Computed values

polar orthorhombic ZrO$_{2}$ (space group Pca2_1) with 6.25% of the cations replaced by Sr and 6.25% by W, fully relaxed (zero stress), one Zr$_{28}$Sr$_{2}$W$_{2}$O$_{64}$ SQS realization, single ferroelectric domain, Voigt axes 1 ∥ long lattice vector and 3 ∥ P counted from fluorite
functional: HSE06 hybrid DFT
remark: not checked against measurements
elastic constant C44: 73 GPa
elastic constant C55: 54 GPa
elastic constant C66: 88 GPa

gaseous P(NHMe)3, name: tris(methylamino)phosphine
functional: G0W0@ωB97X-D3(BJ)//ωB97X-D3(BJ)
remark: not checked against measurements
binding energy of occupied level 15 (counted from the highest, with levels of like energy grouped): 21.4 eV
binding energy of occupied level 16 (counted from the highest, with levels of like energy grouped): 21.9 eV
binding energy of occupied level 17 (counted from the highest, with levels of like energy grouped): 22.4 eV
binding energy of occupied level 18 (counted from the highest, with levels of like energy grouped): 27.0 eV
binding energy of occupied level 19 (counted from the highest, with levels of like energy grouped): 28.3 eV

fluorinated m-HfO$_{2}$($\bar{1}$11) with 18.3 F/nm², reaction Hf* + F* + C2H6(g) → Hf(C2H5)* + HF(g) at a top Hf atom (originally bonded to 6 F; already out on the surface, 6.3 Å from its lattice site), on a reconstructed surface, cell area 1.31 nm²
functional: HSE06-D3(BJ)//r2SCAN+rVV10
remark: not checked against measurements; the surface has many rebuilt forms, and lower ones may exist; the surface is metastable, as it has a lower form
reaction energy of the ligand's uptake: 2.25 eV

bare Mo(110) surface, band of the symmetric Mo-Si stretch of SiH bonded to three Mo (one mode per cell) at the reacting site before the step Cl* + SiH3* → SiH3Cl (earlier: SiH3Cl dissociates at its bond to Cl), in-plane cell area of 1.1 nm²
functional: DFT (PBEsol)
remark: not checked against measurements
infrared intensity (per cell, field normal to the surface): 2.0 km/mol

a regular Hf-O bond near the interface of orthorhombic HfO2(100) on amorphous SiO2, 0.6 Å into the orthorhombic HfO2 from interface 1, total charge 0, reaction: Hf-O + H2 → Hf-H + H-O
functional: RPBE
remark: one path at one site in one model; not checked against measurements
forward barrier: 1.74 eV
reverse barrier: 0.80 eV
reaction energy (final less initial state): 0.94 eV

cubic diamond (C), Si–H defect pair (Si$_{\mathrm{C}}$–H$_{\mathrm{i}}$), total magnetic moment 1 μB for q = 0 and 0 μB for q = -1, metastable configuration at q = 0
functional: r2SCAN meta-GGA
remark: the pair isn't bound at some charges; such values missed their lab check
relaxation energy (charge 0, from the geometry of charge -1): 0.36 eV
Huang Rhys factor (charge 0, from the geometry of charge -1): 4.5
effective phonon energy (charge 0, along the 0/-1 configuration coordinate): 79 meV
relaxation energy (charge -1, from the geometry of charge 0): 0.34 eV
Huang Rhys factor (charge -1, from the geometry of charge 0): 4.1
effective phonon energy (charge -1, along the 0/-1 configuration coordinate): 85 meV

gas-phase formation of CH$_{3}$N(CH$_{3}$)SiH$_{2}$PH$_{2}$ and H$_{2}$ from SiH$_{3}$N(CH$_{3}$)$_{2}$ and PH$_{3}$ by protonolysis
functional: ωB97M-V//ωB97X-D3(BJ)
remark: this method missed its lab check on activation energies
activation enthalpy at 298 K (from separated reactants, singlet path): 217.1 kJ/mol

GaInZnO$_{4}$ (R3m), W at the In position (W$_{\mathrm{In}}$), ordered structure, charge state +2, 1 unpaired electron
functional: HSE06 hybrid DFT
remark: its small supercell probably lowers the symmetry
on-site force constant of W (softest direction): 21.6 eV/Å²
on-site force constant of W (intermediate direction): 31.3 eV/Å²
on-site force constant of W (stiffest direction): 32.9 eV/Å²